Computed values

Formula	Symmetry	System	Functional	Result
IrMoO6	P21/c	(100) surface	r²SCAN	specific surface energy 0.6 J/m2
Na2AlBO4	P2_1/c	-	r²SCAN	formation energy from the elements -2.5 eV atom⁻¹
A15 Nb3Ga (321)	-	-	r²SCAN	specific surface energy 2.2 J/m2
BaHgSnTe4 (311)	Fdd2	-	r2SCAN+rVV10	specific surface energy 0.4 J/m2
Mo3GaC2	P-6m2	-	r²SCAN	formation energy from the elements -0.1 eV atom⁻¹
NbMn2Co3B3	Pmma	-	r²SCAN	largest local moment 2.94 μB; μ0M 1.18 T; absolute spin polarisation at the Fermi level 58 %; energy of the lowest non-ferromagnetic order relative to the ferromagnetic state 54.7 meV per magnetic atom
Li4CaF6	P4/mmm	-	r²SCAN	total magnetic moment per atom 0.0 μB per atom
Si3O4N2H2	I-42m	-	HSE	theoretical direct band gap 6.49 eV
HoCCl6	P-31m	-	r2SCAN+rVV10	mean atomic volume 28 A^3/atom
Ni3MnO6	R3	start: r²SCAN	spin-polarised G0W0 from r2SCAN (with PBEsol+U's spin-orbit coupling added)	Eg (r²SCAN+G₀W₀+SOC) 1.53 eV; energy separation between spin-up and spin-down conduction band minima from single-shot GW on r2SCAN with SOC 0.16 eV; spin-orbit-corrected offset of the lowest empty d level above EC in single-shot GW starting from r2SCAN 0.00 eV
Th2IrCd	Fm-3m	-	r²SCAN	formation energy from the elements -0.3 eV atom⁻¹
Hg7BeSe8	P-42m	-	r2SCAN+rVV10	mean atomic volume 27 A^3/atom
GeRuO4	P21/c	-	r²SCAN	formation energy from the elements -1.5 eV atom⁻¹
InGaV2O6	Cm	-	r2SCAN+U	volumetric mass density 5.57 g cm⁻³; energy above the convex hull of competing phases 8 meV atom⁻¹
SrCaRu2Os2As4	C222	-	r²SCAN	formation energy from the elements -0.6 eV atom⁻¹
L10 FePd	P4/mmm	-	r²SCAN	mean atomic volume 14 A^3/atom